Ba2SrO2 (P-3m1); DFT (r2SCAN); volume 26.0 Å³ per atom